- Ta5B6 (space group No. 65): r2SCAN meta-GGA root-mean-square displacement of Ta along one axis at 298 K 0.042 Å, root-mean-square displacement of B along one axis at 298 K 0.060 Å
- Zr2TiO6 (space group No. 136): r2SCAN meta-GGA root-mean-square displacement of Zr along one axis at 298 K 0.073 Å, root-mean-square displacement of Ti along one axis at 298 K 0.079 Å, root-mean-square displacement of O along one axis at 298 K 0.077 Å
- RbKAgF6 (space group No. 8): r2SCAN meta-GGA root-mean-square displacement of Rb along one axis at 298 K 0.128 Å, root-mean-square displacement of K along one axis at 298 K 0.159 Å, root-mean-square displacement of Ag along one axis at 298 K 0.110 Å, root-mean-square displacement of F along one axis at 298 K 0.155 Å
- Sr2TeSe (space group R-3m): r²SCAN+rVV10 root-mean-square displacement of Sr along one axis at 298 K 0.103 Å, root-mean-square displacement of Te along one axis at 298 K 0.100 Å, root-mean-square displacement of Se along one axis at 298 K 0.101 Å
- SrCuF4 (space group No. 140): r2SCAN meta-GGA root-mean-square displacement of Sr along one axis at 298 K 0.090 Å, root-mean-square displacement of Cu along one axis at 298 K 0.096 Å, root-mean-square displacement of F along one axis at 298 K 0.126 Å
- CuAl2-type Ta2Ni: r2SCAN meta-GGA root-mean-square displacement of Ta along one axis at 298 K 0.063 Å, root-mean-square displacement of Ni along one axis at 298 K 0.060 Å
- ZnHfN2 (space group No. 156): r2SCAN meta-GGA root-mean-square displacement of Zn along one axis at 298 K 0.083 Å, root-mean-square displacement of Hf along one axis at 298 K 0.060 Å, root-mean-square displacement of N along one axis at 298 K 0.064 Å
- MnVF5·2H2O (space group Imma): r²SCAN+U root-mean-square displacement of Mn along one axis at 298 K 0.101 Å, root-mean-square displacement of V along one axis at 298 K 0.083 Å, root-mean-square displacement of O along one axis at 298 K 0.165 Å, root-mean-square displacement of H along one axis at 298 K 0.198 Å, root-mean-square displacement of F along one axis at 298 K 0.128 Å